## LaIrCu4 [Cmmm]
r2SCAN meta-GGA results
Fermi-level DOS projected onto La 5d orbitals (per eV per La atom): 0.43
Fermi-level DOS projected onto La 4f orbitals (per eV per La atom): 0.054
Fermi-level DOS projected onto Ir 5d orbitals (per eV per Ir atom): 0.35
Fermi-level DOS projected onto Cu 3d orbitals (per eV per Cu atom): 0.067

## La4Te3S [Cmmm]
r2SCAN+rVV10 results
Fermi-level DOS projected onto La 5d orbitals (per eV per La atom): 0.61
Fermi-level DOS projected onto La 4f orbitals (per eV per La atom): 0.13
Fermi-level DOS projected onto Te 5s orbitals (per eV per Te atom): 0.003
Fermi-level DOS projected onto Te 5p orbitals (per eV per Te atom): 0.050
Fermi-level DOS projected onto S 3p orbitals (per eV per S atom): 0.029

## Sc3Ir4Zn [P4/mmm]
r2SCAN meta-GGA results
Fermi-level DOS projected onto Sc 3d orbitals (per eV per Sc atom): 0.20
Fermi-level DOS projected onto Ir 5d orbitals (per eV per Ir atom): 0.20
Fermi-level DOS projected onto Zn 3d orbitals (per eV per Zn atom): 0.010

## CrAu5 [C2/m]
r2SCAN meta-GGA results
Fermi-level DOS projected onto Cr 3d orbitals (per eV per Cr atom): 0.42
Fermi-level DOS projected onto Au 5d orbitals (per eV per Au atom): 0.071

## intermetallic La2ZnAl [P4/mmm]
r2SCAN meta-GGA results
Fermi-level DOS projected onto La 5d orbitals (per eV per La atom): 1.16
Fermi-level DOS projected onto La 4f orbitals (per eV per La atom): 0.15
Fermi-level DOS projected onto Zn 3d orbitals (per eV per Zn atom): 0.018
Fermi-level DOS projected onto Al 3p orbitals (per eV per Al atom): 0.63

## intermetallic CoNi2Ga4 [I4/mmm]
r2SCAN meta-GGA results
Fermi-level DOS projected onto Co 3d orbitals (per eV per Co atom): 0.76
Fermi-level DOS projected onto Ni 3d orbitals (per eV per Ni atom): 0.37
Fermi-level DOS projected onto Ga 4s orbitals (per eV per Ga atom): 0.035
Fermi-level DOS projected onto Ga 4p orbitals (per eV per Ga atom): 0.24

## In5Ga2 [P-1]
r2SCAN meta-GGA results
Fermi-level DOS projected onto In 5s orbitals (per eV per In atom): 0.096
Fermi-level DOS projected onto In 5p orbitals (per eV per In atom): 0.28
Fermi-level DOS projected onto Ga 4s orbitals (per eV per Ga atom): 0.072
Fermi-level DOS projected onto Ga 4p orbitals (per eV per Ga atom): 0.30

## intermetallic CaNi4Al8 [I4/mmm]
r2SCAN meta-GGA results
Fermi-level DOS projected onto Ca 3d orbitals (per eV per Ca atom): 0.28
Fermi-level DOS projected onto Ni 3d orbitals (per eV per Ni atom): 0.38
Fermi-level DOS projected onto Al 3p orbitals (per eV per Al atom): 0.19

## intermetallic Ti2IrAu [P4/mmm]
r2SCAN meta-GGA results
Fermi-level DOS projected onto Ti 3d orbitals (per eV per Ti atom): 1.22
Fermi-level DOS projected onto Ir 5d orbitals (per eV per Ir atom): 0.26
Fermi-level DOS projected onto Au 5d orbitals (per eV per Au atom): 0.13

## intermetallic MoPt6Cu [P4/mmm]
r2SCAN meta-GGA results
Fermi-level DOS projected onto Mo 4d orbitals (per eV per Mo atom): 0.68
Fermi-level DOS projected onto Pt 5d orbitals (per eV per Pt atom): 0.65
Fermi-level DOS projected onto Cu 3d orbitals (per eV per Cu atom): 0.14

## intermetallic Mg2Ni2Zn [Immm]
r2SCAN meta-GGA results
Fermi-level DOS projected onto Ni 3d orbitals (per eV per Ni atom): 0.47
Fermi-level DOS projected onto Zn 3d orbitals (per eV per Zn atom): 0.012

## iron indium sulfide (Fe3In2S2) [R-3m]
r2SCAN meta-GGA results
Fermi-level DOS projected onto Fe 3d orbitals (per eV per Fe atom): 0.79
Fermi-level DOS projected onto In 5s orbitals (per eV per In atom): 0.15
Fermi-level DOS projected onto In 5p orbitals (per eV per In atom): 0.19
Fermi-level DOS projected onto S 3p orbitals (per eV per S atom): 0.27

## LaMg2Ga6 [P6/mmm]
r2SCAN meta-GGA results
Fermi-level DOS projected onto La 5d orbitals (per eV per La atom): 0.84
Fermi-level DOS projected onto La 4f orbitals (per eV per La atom): 0.093
Fermi-level DOS projected onto Ga 4s orbitals (per eV per Ga atom): 0.026
Fermi-level DOS projected onto Ga 4p orbitals (per eV per Ga atom): 0.32

## calcium palladium boride (Ca2Pd6B) [P4/mmm]
r2SCAN meta-GGA results
Fermi-level DOS projected onto Ca 3d orbitals (per eV per Ca atom): 0.15
Fermi-level DOS projected onto Pd 4d orbitals (per eV per Pd atom): 0.088
Fermi-level DOS projected onto B 2p orbitals (per eV per B atom): 0.28

## intermetallic Sc3Mg5 [Im-3m]
r2SCAN meta-GGA results
Fermi-level DOS projected onto Sc 3d orbitals (per eV per Sc atom): 1.21

## Ti4Sb2N [Pbam]
r2SCAN meta-GGA results
Fermi-level DOS projected onto Ti 3d orbitals (per eV per Ti atom): 0.96
Fermi-level DOS projected onto Sb 5s orbitals (per eV per Sb atom): 0.017
Fermi-level DOS projected onto Sb 5p orbitals (per eV per Sb atom): 0.12
Fermi-level DOS projected onto N 2p orbitals (per eV per N atom): 0.042